Computed values

Crystal & Symmetry & Theory & Result \\
\hline
Y2Ga3Al3 & Pmmm & DFT-r2SCAN & V_zz at the Y nucleus -0.64 ×10²¹ V/m²; asymmetry parameter η of the Y EFG tensor 0.73 \\
BaCaSn & Pnma & DFT-r2SCAN & V_zz at the Ba nucleus 6.56 ×10²¹ V/m²; asymmetry parameter η of the Ba EFG tensor 0.36; abs(C_Q) for Ba 37.4 MHz; Ba NQR frequency ν_NQR (highest line) 19.1 MHz; V_zz at the Ca nucleus -0.37 ×10²¹ V/m²; asymmetry parameter η of the Ca EFG tensor 0.77 \\
Y₂NiAl₃ & P6₃/mmc & DFT-r2SCAN & V_zz at the Al nucleus 1.26 ×10²¹ V/m²; asymmetry parameter η of the Al EFG tensor 0.77; abs(C_Q) for Al 4.45 MHz; Al NQR frequency ν_NQR (highest line) 1.22 MHz \\
Li₇N₂Br & Cmmm & DFT-r2SCAN & V_zz at the N nucleus -0.40 ×10²¹ V/m²; asymmetry parameter η of the N EFG tensor 0.65; abs(C_Q) for N 0.196 MHz; N NQR frequency ν_NQR (highest line) 0.179 MHz; V_zz at the Br nucleus 5.20 ×10²¹ V/m²; asymmetry parameter η of the Br EFG tensor 0.15 \\
SrMg4Pd & Pmma & DFT-r2SCAN & V_zz at the Sr nucleus 2.79 ×10²¹ V/m²; asymmetry parameter η of the Sr EFG tensor 0.61; abs(C_Q) for Sr 20.6 MHz; Sr NQR frequency ν_NQR (highest line) 3.33 MHz; V_zz at the Pd nucleus -3.17 ×10²¹ V/m²; asymmetry parameter η of the Pd EFG tensor 0.74 \\
SrPtSi₃ & I4mm & DFT-r2SCAN & V_zz at the Sr nucleus 2.47 ×10²¹ V/m²; asymmetry parameter η of the Sr EFG tensor 0.00; abs(C_Q) for Sr 18.2 MHz; Sr NQR frequency ν_NQR (highest line) 3.03 MHz \\
Hf₃ZrRh₂ & P4mm & DFT-r2SCAN & V_zz at the Zr nucleus 2.63 ×10²¹ V/m²; asymmetry parameter η of the Zr EFG tensor 0.00; abs(C_Q) for Zr 11.2 MHz; Zr NQR frequency ν_NQR (highest line) 3.36 MHz \\
MgHf2ZrIr4 & R-3m & DFT-r2SCAN & V_zz at the Mg nucleus 0.19 ×10²¹ V/m²; asymmetry parameter η of the Mg EFG tensor 0.00; abs(C_Q) for Mg 0.917 MHz; Mg NQR frequency ν_NQR (highest line) 0.275 MHz; V_zz at the Hf nucleus 0.89 ×10²¹ V/m²; asymmetry parameter η of the Hf EFG tensor 0.00 \\
Tl₂U₃Te₆ & C2/m & r2SCAN+rVV10 & V_zz at the Tl nucleus -2.53 ×10²¹ V/m²; asymmetry parameter η of the Tl EFG tensor 0.13 \\
HfZrGe₄ & Amm2 & DFT-r2SCAN & V_zz at the Hf nucleus -2.97 ×10²¹ V/m²; asymmetry parameter η of the Hf EFG tensor 0.04; abs(C_Q) for Hf 242 MHz; Hf NQR frequency ν_NQR (highest line) 51.9 MHz; V_zz at the Zr nucleus -1.78 ×10²¹ V/m²; asymmetry parameter η of the Zr EFG tensor 0.65 \\
Ca₂Zn₆In & P3̄m1 & DFT-r2SCAN & V_zz at the Ca nucleus -0.18 ×10²¹ V/m²; asymmetry parameter η of the Ca EFG tensor 0.00; abs(C_Q) for Ca 0.173 MHz; Ca NQR frequency ν_NQR (highest line) 0.037 MHz; V_zz at the Zn nucleus -1.89 ×10²¹ V/m²; asymmetry parameter η of the Zn EFG tensor 0.20 \\
Y2Rh4Ga5 & Fmmm & DFT-r2SCAN & V_zz at the Y nucleus 13.0 ×10²¹ V/m²; asymmetry parameter η of the Y EFG tensor 0.37; V_zz at the Rh nucleus 5.55 ×10²¹ V/m²; asymmetry parameter η of the Rh EFG tensor 0.58 \\